Simulation summary

Mg3In2O6 (space group R3m), Pb substituting for In (5-fold site), 1 in 6 | r2SCAN | per-atom volume change ΔV/V_0 1.565 %
Mo2CrS2Se4 (space group P3m1), Sb_{Se} center (site 2 of 4), 1 out of 16 | r²SCAN+rVV10 (remark: doubtful) | per-atom volume change ΔV/V_0 3.686 %